First-principles data

* tetragonal Pd5HgSe (space group P4/mmm), Pd(i)[0] center, 28-atom supercell, referenced to the pure elements: optB88-vdW (remark: doubtful: it includes the strain energy of another functional's geometry) defect formation enthalpy ΔHf 1.46 eV
* In4P3As (space group I212121), Ge substituting for As, 1 in 4: MACE-MPA-0 (machine-learned potential) substitution energy 0.81 eV
* (110) monoclinic Sr2Nb2O7 surface (space group C2/m), 11.2 Å thick film: r²SCAN+D3(BJ) surface energy σ 0.71 J m-2
* monoclinic ZrSe2I2 (space group C2/m): HSE06+D3 mean interlayer distance 7.195 Å
* V5Cr (space group P63/mmc), neutral V vacancy (12-fold site), 36-atom cell, V-rich: BEEF-vdW (remark: doubtful: it includes the strain energy of another functional's geometry) defect formation enthalpy ΔHf 1.95 eV
* orthorhombic V2Ru2Ga (space group Cmcm): optB86b-vdW (remark: doubtful: it includes the strain energy of another functional's geometry) formation energy -0.33 eV atom⁻¹
* (110) cubic MnRhPtAl surface (space group F-43m), 8.6 Å thick film: DFT (PBEsol) vacuum work function 4.89 eV
* hexagonal Zr3Rh2PdAl3 (space group P-62m): DFT (PBEsol) bulk elastic modulus 156 GPa
* Ti6RuCo3Cu2 (space group P4mm), Ag substituting for Ru, 1 in 4: DFT (PBEsol) (remark: doubtful: two programs disagree under PBEsol) total magnetic moment per cell 2.089 μ_B
* trigonal Cs2PbF6 (space group P-3m1): HSE06 hybrid DFT a 6.500 Å, c lattice constant 5.125 Å, ρ_calc 5.197 g/cm³, average nearest-neighbor distance ⟨dNN⟩ 2.314 Å, smallest interatomic separation 2.069 Å
* monoclinic Hf2ZrSnS8 (space group C2/m): PET-MAD-S 1.6+D3(BJ) (machine-learned potential) lowest q = 0 optical phonon frequency ν_opt (minus sign if imaginary) 43.74 cm^-1
* monoclinic Y2Sc2In3N7 (space group C2/m), Va(Sc)[0] center, supercell of 42 atoms: r2SCAN meta-GGA (remark: doubtful: the moment doesn't fit the electron count, so bands are partly filled on this k-mesh) total magnetic moment per cell 2.186 μ_B, largest on-site spin moment 0.331 μ_B
* (11-20) trigonal TlCrOsO6 surface (space group P312), 7.6 Å thick film: DFT (PBEsol) surface energy σ -0.05 J m-2
* tetragonal Nb2Te (space group P4/nmm), two-dimensional crystal, thickness 1 layer: r²SCAN+D3(BJ) vacuum work function 3.86 eV
* (001) cubic CmAs surface (space group Fm-3m), 5.8 Å thick film: HISS net magnetization 3.50 Bohr magnetons per atom
* Ni2Al5, (001)-cut slab, ~10 Å thick, outermost Al replaced by Ti: HISS density of states within about 0.2 eV of the Fermi energy 0.344 states/eV per atom